When the gas-phase dissociative ionization e⁻ + GaMe2I → GaMeI⁺ + CH3 + 2 e⁻ is calculated with CCSD(T)//ωB97X-D3(BJ) (remark: not checked against measurements), the thermochemical threshold at 0 K is 9.85 eV. We ran B2GP-PLYP-D3(BJ)//ωB97X-D3(BJ) on dissociative electron capture by Fe(OH) in the gas phase to form Fe⁻ and OH (remark: not checked against measurements; a ground state's spin is unsure) and found that its thermochemical threshold at 0 K is 3.27 eV. We ran B2GP-PLYP-D3(BJ)//ωB97X-D3(BJ) on the dissociative attachment process e + CF2CFCF2 → F + CF2CFCF⁻ in the gas phase (parent molecule: pentafluoroallyl radical) (remark: not checked against measurements) and found that its thermochemical threshold at 0 K is 2.75 eV. We ran B2GP-PLYP-D3(BJ)//ωB97X-D3(BJ) on the gas-phase dissociative electron attachment e⁻ + GeMe2Et → GeMe2⁻ + C2H5 (remark: not checked against measurements) and found that its thermochemical threshold at 0 K is 1.41 eV. When the Cl⁻ + BI⁺ ion-pair channel of gas-phase BClI under electron impact is calculated with PBE0-D3(BJ)//ωB97X-D3(BJ) (remark: not checked against measurements), the thermochemical threshold at 0 K is 9.53 eV. When the GeFCl⁺ + F + 2e⁻ channel in electron ionization of gaseous GeF2Cl is calculated with B2GP-PLYP-D3(BJ)//ωB97X-D3(BJ) (remark: not checked against measurements), the thermochemical threshold at 0 K is 13.72 eV. We ran CCSD(T)//ωB97X-D3(BJ) on the gas-phase dissociative ionization e⁻ + HfF → Hf⁺ + F + 2 e⁻ (remark: not checked against measurements; includes a large, rough spin-orbit shift; an atom's spin-orbit lowering may be too small) and found that its thermochemical threshold at 0 K is 13.37 eV. When the gas-phase dissociative electron attachment e⁻ + NMe2Pr → (CH3)2NCH2CH2⁻ + CH3 (parent molecule: N,N-dimethylpropylamine) is calculated with CCSD(T)//ωB97X-D3(BJ) (remark: not checked against measurements), the thermochemical threshold at 0 K is 3.51 eV. We ran ωB97M-V//ωB97X-D3(BJ) on the gas-phase dissociative electron attachment e⁻ + SnCl3(OiPr) → SnCl2(OiPr)⁻ + Cl (remark: not checked against measurements) and found that its thermochemical threshold at 0 K is -0.24 eV. When the gas-phase dissociative electron attachment e⁻ + HfH(vinyl)3 → Hf(vinyl)3 + H⁻ is calculated with PBE0-D3(BJ)//ωB97X-D3(BJ) (remark: not checked against measurements), the thermochemical threshold at 0 K is 2.64 eV. We ran B2GP-PLYP-D3(BJ)//ωB97X-D3(BJ) on the gas-phase dissociative ionization e⁻ + RhCp(CO)(OH2) → RhCp(CO)⁺ + H2O + 2 e⁻ (remark: not checked against measurements) and found that its thermochemical threshold at 0 K is 7.68 eV. We ran PBE0-D3(BJ)//ωB97X-D3(BJ) on the gas-phase dissociative ionization e⁻ + GeCl3(OPh) → GeCl3 + OPh⁺ + 2 e⁻ (remark: not checked against measurements) and found that its thermochemical threshold at 0 K is 11.38 eV. When electron-impact polar dissociation of In(PH3) gas to In⁻ + PH3⁺ is calculated with CCSD(T)//ωB97X-D3(BJ) (remark: not checked against measurements; an atom's spin-orbit lowering may be too small), the thermochemical threshold at 0 K is 9.54 eV. We ran PBE0-D3(BJ)//ωB97X-D3(BJ) on H⁻ production by DEA to gas-phase InH3(NH3) with InH2(NH3) as the neutral fragment (remark: not checked against measurements) and found that its thermochemical threshold at 0 K is 2.46 eV. We ran PBE0-D3(BJ)//ωB97X-D3(BJ) on the gas-phase dissociative ionization e⁻ + triazole → C2H2N3⁺ (SMILES C1=NC=N[N]1) + H + 2 e⁻ (parent molecule: 1,2,4-triazole) (remark: a ground state's spin is unsure) and found that its thermochemical threshold at 0 K is 14.75 eV. We ran B2GP-PLYP-D3(BJ)//ωB97X-D3(BJ) on the TiCl3⁺ + F + 2e⁻ channel in electron ionization of gaseous TiFCl3 (remark: not checked against measurements) and found that its thermochemical threshold at 0 K is 14.30 eV. We ran B2GP-PLYP-D3(BJ)//ωB97X-D3(BJ) on the gas-phase dissociative electron attachment e⁻ + Hf(NHMe)(OMe)3 → Hf(OMe)3 + NHMe⁻ (remark: not checked against measurements) and found that its thermochemical threshold at 0 K is 3.83 eV. When the gas-phase dissociative electron attachment e⁻ + Si(iBu)Cl2 → Si(iBu)Cl⁻ + Cl is calculated with CCSD(T)//ωB97X-D3(BJ) (remark: not checked against measurements), the thermochemical threshold at 0 K is 2.40 eV. When the electron-induced dipolar dissociation of gaseous TiF(OH)3 into TiF(OH)2⁺ and OH⁻ is calculated with B2GP-PLYP-D3(BJ)//ωB97X-D3(BJ) (remark: not checked against measurements), the thermochemical threshold at 0 K is 10.69 eV. When H⁺ fragment ion production via e⁻ + MoH(CO) → Mo(CO) + H⁺ + 2e⁻ in the gas phase is calculated with PBE0-D3(BJ)//ωB97X-D3(BJ) (remark: not checked against measurements), the thermochemical threshold at 0 K is 16.31 eV. When the gas-phase dissociative electron attachment e⁻ + Cp → C5H4⁻ (SMILES [C]1C=CC=C1) + H (parent molecule: cyclopentadienyl radical) is calculated with CCSD(T)//ωB97X-D3(BJ) (remark: not checked against measurements), the thermochemical threshold at 0 K is 3.07 eV. We ran CCSD(T)//ωB97X-D3(BJ) on dissociative electron attachment to gas-phase SiF(NH3) giving Si(NH3)⁻ (a weakly bound complex of fragments) + F (remark: not checked against measurements) and found that its thermochemical threshold at 0 K is 5.15 eV. We ran PBE0-D3(BJ)//ωB97X-D3(BJ) on the gas-phase DEA reaction e⁻ + OsH → Os⁻ + H (remark: not checked against measurements) and found that its thermochemical threshold at 0 K is 1.61 eV. We ran B2GP-PLYP-D3(BJ)//ωB97X-D3(BJ) on Br⁻ production by DEA to gas-phase InClBr2 with InClBr as the neutral fragment (remark: not checked against measurements) and found that its thermochemical threshold at 0 K is -0.10 eV. When the gas-phase dissociative ionization e⁻ + ZrH → Zr + H⁺ + 2 e⁻ is calculated with B2GP-PLYP-D3(BJ)//ωB97X-D3(BJ) (remark: not checked against measurements; a ground state's spin is unsure; an atom's spin-orbit lowering may be too small), the thermochemical threshold at 0 K is 15.96 eV. When the gas-phase dissociative electron attachment e⁻ + NiMe → Ni + CH3⁻ is calculated with CCSD(T)//ωB97X-D3(BJ) (remark: not checked against measurements), the thermochemical threshold at 0 K is 2.55 eV. We ran B2GP-PLYP-D3(BJ)//ωB97X-D3(BJ) on the gas-phase dissociative electron attachment e⁻ + BCl(OH) → BCl⁻ + OH (remark: not checked against measurements) and found that its thermochemical threshold at 0 K is 4.77 eV. We ran PBE0-D3(BJ)//ωB97X-D3(BJ) on the gas-phase ion-pair formation e⁻ + Al(nPr)Cl2 → AlCl2⁻ + nPr⁺ (rearranged) + e⁻ (remark: not checked against measurements) and found that its thermochemical threshold at 0 K is 8.19 eV. We ran B2GP-PLYP-D3(BJ)//ωB97X-D3(BJ) on the gas-phase dissociative ionization e⁻ + 2-C5F8 → CF3CFCCCF3 + F⁺ + 2 e⁻ (parent molecule: octafluoro-2-pentyne) (remark: this method's mean absolute error is over its lab check's limit) and found that its thermochemical threshold at 0 K is 21.75 eV. When the PtO⁺ + O + 2e⁻ channel in electron ionization of gaseous PtO2 is calculated with r2SCAN-D4//ωB97X-D3(BJ) (remark: not checked against measurements), the thermochemical threshold at 0 K is 15.10 eV. When the reaction Sr(OH)2(g) + e⁻ → Sr(OH)⁻(g) + OH(g) is calculated with ωB97M-V//ωB97X-D3(BJ) (remark: not checked against measurements), the thermochemical threshold at 0 K is 3.73 eV. We ran r2SCAN-D4//ωB97X-D3(BJ) on I⁺ fragment ion production via e⁻ + RuI2(CO)2 → RuI(CO)2 + I⁺ + 2e⁻ in the gas phase (remark: not checked against measurements; includes a large, rough spin-orbit shift) and found that its thermochemical threshold at 0 K is 12.61 eV.